AlGa₂Ru₃ (space group No. 65), (010) slab, 12.7 Å film by r2SCAN+SOC => work function Φ 4.69 eV
CrI₆LiRb₂, (101̄0)-oriented film, about 14 Å thick (on the ordered crystal's own axes), with Br for the outermost I by SOGGA => computed bandgap energy 1.22 eV
Al₂NbRhRu₂ (space group No. 99), (110) slab, 6.5 Å film by r2SCAN+SOC => work function Φ 4.68 eV
CHfTeZr (space group No. 186), neutral tellurium-on-hafnium antisite defect, 32-atom cell by r2SCAN => avg. 1NN radial relaxation around the defect (+ outward, − inward) 0.201 Å, largest displacement magnitude among host-lattice atoms 0.213 Å
Ag₂GeSTe₂ (space group No. 8), magnesium replacing silver, 1 in 12 by r2SCAN => energy of substitution -1.72 eV
CMg₁₂Se₁₁ (space group No. 146), far pair by PET-OMat-S (machine-learned potential) => pair interaction energy E_int (negative values indicate attraction) 0.660 eV
Ga5NP3As (space group R3m), (11-20) surface, 5.6 Å film by HSE06 => ionization potential 5.71 eV
Zr3Ni4BiAsSb2 (space group I222) by GAM => computed bandgap energy 0.38 eV
CGe₆Si₂Sn (space group No. 8) by r2SCAN+SOC (remark: doubtful: it includes the strain energy of another functional's geometry) => formation energy per atom 0.24 eV per atom
Cd₄FeOSe₂Te₂ (space group No. 5) by SevenNet-l3i5 (machine-learned potential) => bulk elastic modulus 42 GPa
Co₈FeNi₂Ru₅ (space group No. 121) by SevenNet-l3i5 (machine-learned potential) => atomic volume 11.7 Å^3/atom
orthorhombic perovskite O₃SnSr (space group No. 62) by HSE06 => a-axis lattice constant 5.724 Å, unit-cell parameter b 8.073 Å, c lattice constant 5.706 Å; vs experimental value: a = 4.033 Å (perovskite, on the paper's own axes)
AlBa₂Te₄ (space group No. 11), neutral vacancy on the tellurium sublattice (site 2 of 3), 28-atom cell, from the pure elements by PBEsol (remark: doubtful: the k-mesh, or the interpolation on it, may be too coarse) => E_f 2.23 eV
AuHfN (space group No. 166), (112̄0) slab, 10.5 Å film by HISS => computed minimum direct energy gap 0.794 eV
O₂SnZn (space group No. 2), (001) slab, 13.3 Å film by HISS => EA 3.27 eV
Ga₆NbTi (space group No. 123), silicon replacing gallium (next to 8 Ga and 4 Nb), 1 in 24 by r2SCAN => a-axis lattice constant 3.761 Å, c lattice constant 8.751 Å, mean dopant–neighbour distance over the 12 closest atoms 2.810 Å, volume change per atom -0.493 %
Cl₂HK (space group No. 12) by DD-r2SCANH => computed bandgap energy 9.18 eV
Bi₂SSe₂ (space group No. 62), (010) slab, 8.1 Å film by r2SCAN => EA 3.96 eV
CdHgTe₂ (space group No. 122), (110) slab, 13.8 Å film by BLYP => EA 3.97 eV
Mg₂O₄Si (space group No. 70), (001) slab, 8.1 Å film by HISS => ionization potential 8.56 eV
W4MoSi10 (space group C2/m) by MACE-MPA-0 (machine-learned potential) => minimum optical phonon frequency ω_min at the Γ point (imaginary modes negative) 89.17 cm^-1
rock-salt AsIn (space group No. 225), (110) slab, 4.0 Å film by r2SCAN+SOC => work function Φ 4.70 eV; vs experimental value: AsIn (F-43m): work function 4.9 eV (single crystal, (110) face, n-type)
HfNbPd (space group No. 129), (100) slab, 8.5 Å film by PBEsol => computed bandgap energy 0.00 eV
Ni6BSi2 (space group P31m), neutral Ni vacancy (12-fold site), 27-atom cell, from the pure elements by PBEsol => E_f 1.66 eV